Calculated properties

Calculations on O and P on each other's sites in In₃(PO₄)₂ (space group I4̄3d) (charge: 0) with DFT (r2SCAN) (remark: ends as another defect, in which an exchanged atom lies far from the site that it was given) yield a ΔE for site exchange of a nearby atom pair of 13.11 eV.